Calculated properties

Within r2SCAN+rVV10, CuLaTe2 in P3m1 is found to have a heat of formation of -1.1 eV per atom.
The He interstitial (He_{i}) in C8Hf2Sc6W in Cm was studied in r²SCAN, where its net spin moment change of the simulation cell after inserting one helium atom equals 0.00 Bohr magnetons.
Within G0W0 with spin-orbit coupling, Ca2Li2MgSn2Te6 in R-3m is found to have a theoretical bandgap energy of 1.5 eV.
Hf2N2ScTl in P6_3/mmc was studied in LDA, where its magnetization M equals 0.0 μB per atom.
Within r2SCAN+rVV10, the (001) B7F64FeSb8 surface in Pm (remark: perhaps lowered by a distortion) is found to have a surface energy of 0.1 J m⁻².
Within r²SCAN, InNa26Nb7O32 in P1 is found to have a bulk modulus B of 71 GPa.
Ca2O8Si3 in P2_1/c was studied in HSE06, where its heat of formation equals -3.0 eV per atom.
Within r²SCAN, the (211) surface of YCu2ScS4 in P2/m is found to have a surface energy of 0.5 J m⁻².
Within HSE06, As2O13Zr4 in C2 is found to have a theoretical bandgap energy of 5.3 eV.
IrO6Sr3 in R-3c was studied in r²SCAN, where its heat of formation equals -2.3 eV per atom.
Within r²SCAN, the H interstitial (H_{i}) in HfMn in Pm-3m is found to have a net spin moment change of the simulation cell after inserting one hydrogen atom of 4.53 Bohr magnetons and a drop in the cell's total magnetization with one H atom added of -4.53 Bohr magnetons.
Within r²SCAN, NiAs-type TiSb in P63/mmc is found to have a shear modulus of 47 GPa and a Young's modulus of elasticity of 120 GPa.